HSE06 with spin–orbit coupling predicts that mobile electrons in CdAuSb (space group No. 216) has a Seebeck coefficient at 900 K (doping 1e+18 per cm³) of 7 μV/K, a Seebeck coefficient at 900 K (doping 1e+19 per cm³) of 7 μV/K, a Seebeck coefficient at 900 K (doping 1e+20 per cm³) of 6 μV/K and a Seebeck coefficient at 900 K (doping 1e+21 per cm³) of 1 μV/K.
HSE06 with spin–orbit coupling predicts that positive charge carriers (holes) in KSrCO<sub>3</sub>F (space group No. 187) has a Seebeck coefficient at 900 K (doping 1e+18 per cm³) of 753 μV/K, a Seebeck coefficient at 900 K (doping 1e+19 per cm³) of 554 μV/K, a Seebeck coefficient at 900 K (doping 1e+20 per cm³) of 356 μV/K and a Seebeck coefficient at 900 K (doping 1e+21 per cm³) of 158 μV/K.
r2SCAN with spin–orbit coupling gives holes in SrGeWO6 (space group P312) (remark: The holes are so heavy that they may hop rather than move in bands, which the calculation assumes) a Seebeck coefficient at 900 K (doping 1e+18 per cm³) of 907 μV/K, a Seebeck coefficient at 900 K (doping 1e+19 per cm³) of 709 μV/K, a Seebeck coefficient at 900 K (doping 1e+20 per cm³) of 510 μV/K and a Seebeck coefficient at 900 K (doping 1e+21 per cm³) of 313 μV/K.
HSE06 with spin–orbit coupling gives positive charge carriers (holes) in Sn<sub>3</sub>O<sub>4</sub> (space group No. 135) a Seebeck coefficient at 900 K (doping 1e+18 per cm³) of 752 μV/K, a Seebeck coefficient at 900 K (doping 1e+19 per cm³) of 554 μV/K, a Seebeck coefficient at 900 K (doping 1e+20 per cm³) of 356 μV/K and a Seebeck coefficient at 900 K (doping 1e+21 per cm³) of 160 μV/K.
HSE06 with spin–orbit coupling predicts that positive charge carriers (holes) in Ba(ClO<sub>4</sub>)<sub>2</sub>·3H<sub>2</sub>O (space group No. 176) (remark: The holes are so heavy that they may hop rather than move in bands, which the calculation assumes) has a Seebeck coefficient at 900 K (doping 1e+18 per cm³) of 853 μV/K, a Seebeck coefficient at 900 K (doping 1e+19 per cm³) of 655 μV/K, a Seebeck coefficient at 900 K (doping 1e+20 per cm³) of 456 μV/K and a Seebeck coefficient at 900 K (doping 1e+21 per cm³) of 256 μV/K.
r2SCAN with spin–orbit coupling gives holes in CaRh2Si2 (space group I4/mmm) (remark: The undoped crystal's own electrons and holes change the coefficient by 10 μV/K or more up to 10²¹ per cm³ at 300 K, up to 10²¹ at 600 K and up to 10²¹ at 900 K, and the second set's often at heavier doping and lower temperature too. Those values hang on the overlap, and on giving electrons and holes the same relaxation time. HSE06 gives these bands no gap) a Seebeck coefficient at 900 K (doping 1e+18 per cm³) of 0 μV/K, a Seebeck coefficient at 900 K (doping 1e+19 per cm³) of 0 μV/K, a Seebeck coefficient at 900 K (doping 1e+20 per cm³) of 0 μV/K and a Seebeck coefficient at 900 K (doping 1e+21 per cm³) of 0 μV/K.
HSE06 with spin–orbit coupling gives mobile electrons in cubic perovskite ZrSrO<sub>3</sub> a Seebeck coefficient at 900 K (doping 1e+18 per cm³) of -684 μV/K, a Seebeck coefficient at 900 K (doping 1e+19 per cm³) of -486 μV/K, a Seebeck coefficient at 900 K (doping 1e+20 per cm³) of -291 μV/K and a Seebeck coefficient at 900 K (doping 1e+21 per cm³) of -125 μV/K.
r2SCAN with spin–orbit coupling gives positive charge carriers (holes) in AgC<sub>3</sub>N<sub>2</sub>H<sub>6</sub>S (space group No. 2) a Seebeck coefficient at 900 K (doping 1e+18 per cm³) of 802 μV/K, a Seebeck coefficient at 900 K (doping 1e+19 per cm³) of 603 μV/K, a Seebeck coefficient at 900 K (doping 1e+20 per cm³) of 405 μV/K and a Seebeck coefficient at 900 K (doping 1e+21 per cm³) of 206 μV/K.
HSE06 with spin–orbit coupling gives holes in IrSbTe (space group P213) a Seebeck coefficient at 900 K (doping 1e+18 per cm³) of 713 μV/K, a Seebeck coefficient at 900 K (doping 1e+19 per cm³) of 521 μV/K, a Seebeck coefficient at 900 K (doping 1e+20 per cm³) of 325 μV/K and a Seebeck coefficient at 900 K (doping 1e+21 per cm³) of 140 μV/K.
r2SCAN with spin–orbit coupling predicts that positive charge carriers (holes) in In<sub>2</sub>Te<sub>3</sub> (space group No. 9) (remark: The undoped crystal's own electrons and holes change the coefficient by 10 μV/K or more up to 10¹⁸ per cm³ at 900 K, and the second set's often at heavier doping and lower temperature too. Those values hang on the gap, and on giving electrons and holes the same relaxation time. r2SCAN usually makes a gap too narrow. HSE06 gives these bands a gap of 1.03 eV) has a Seebeck coefficient at 900 K (doping 1e+18 per cm³) of 329 μV/K, a Seebeck coefficient at 900 K (doping 1e+19 per cm³) of 405 μV/K, a Seebeck coefficient at 900 K (doping 1e+20 per cm³) of 226 μV/K and a Seebeck coefficient at 900 K (doping 1e+21 per cm³) of 87 μV/K.
HSE06 with spin–orbit coupling gives mobile electrons in GaInSr<sub>2</sub>S<sub>5</sub> (space group No. 36) a Seebeck coefficient at 900 K (doping 1e+18 per cm³) of -621 μV/K, a Seebeck coefficient at 900 K (doping 1e+19 per cm³) of -424 μV/K, a Seebeck coefficient at 900 K (doping 1e+20 per cm³) of -235 μV/K and a Seebeck coefficient at 900 K (doping 1e+21 per cm³) of -90 μV/K.
HSE06 with spin–orbit coupling predicts that positive charge carriers (holes) in YBa<sub>2</sub>GeS<sub>5</sub> (space group No. 36) has a Seebeck coefficient at 900 K (doping 1e+18 per cm³) of 0 μV/K, a Seebeck coefficient at 900 K (doping 1e+19 per cm³) of -1 μV/K, a Seebeck coefficient at 900 K (doping 1e+20 per cm³) of -1 μV/K and a Seebeck coefficient at 900 K (doping 1e+21 per cm³) of -5 μV/K.
HSE06 with spin–orbit coupling gives positive charge carriers (holes) in wurtzite-derived ZnSiN<sub>2</sub> a Seebeck coefficient at 900 K (doping 1e+18 per cm³) of 815 μV/K, a Seebeck coefficient at 900 K (doping 1e+19 per cm³) of 617 μV/K, a Seebeck coefficient at 900 K (doping 1e+20 per cm³) of 419 μV/K and a Seebeck coefficient at 900 K (doping 1e+21 per cm³) of 224 μV/K.
HSE06 with spin–orbit coupling predicts that mobile electrons in antiperovskite Sr<sub>3</sub>PN (space group No. 221) has a Seebeck coefficient at 900 K (doping 1e+18 per cm³) of -582 μV/K, a Seebeck coefficient at 900 K (doping 1e+19 per cm³) of -385 μV/K, a Seebeck coefficient at 900 K (doping 1e+20 per cm³) of -200 μV/K and a Seebeck coefficient at 900 K (doping 1e+21 per cm³) of -74 μV/K.
r2SCAN with spin–orbit coupling gives mobile electrons in CaSr<sub>4</sub>O<sub>5</sub> (space group No. 87) a Seebeck coefficient at 900 K (doping 1e+18 per cm³) of -662 μV/K, a Seebeck coefficient at 900 K (doping 1e+19 per cm³) of -464 μV/K, a Seebeck coefficient at 900 K (doping 1e+20 per cm³) of -269 μV/K and a Seebeck coefficient at 900 K (doping 1e+21 per cm³) of -96 μV/K.
HSE06 with spin–orbit coupling gives mobile electrons in HgMgSe<sub>2</sub> (space group No. 8) a Seebeck coefficient at 900 K (doping 1e+18 per cm³) of -392 μV/K, a Seebeck coefficient at 900 K (doping 1e+19 per cm³) of -205 μV/K and a Seebeck coefficient at 900 K (doping 1e+20 per cm³) of -72 μV/K.
HSE06 with spin–orbit coupling gives mobile electrons in PtCuPS<sub>2</sub> (space group No. 36) a Seebeck coefficient at 900 K (doping 1e+18 per cm³) of -146 μV/K, a Seebeck coefficient at 900 K (doping 1e+19 per cm³) of -510 μV/K, a Seebeck coefficient at 900 K (doping 1e+20 per cm³) of -350 μV/K and a Seebeck coefficient at 900 K (doping 1e+21 per cm³) of -170 μV/K.
r2SCAN with spin–orbit coupling gives positive charge carriers (holes) in Zn<sub>3</sub>MgSe<sub>4</sub> (space group No. 215) a Seebeck coefficient at 900 K (doping 1e+18 per cm³) of 698 μV/K, a Seebeck coefficient at 900 K (doping 1e+19 per cm³) of 500 μV/K, a Seebeck coefficient at 900 K (doping 1e+20 per cm³) of 307 μV/K and a Seebeck coefficient at 900 K (doping 1e+21 per cm³) of 146 μV/K.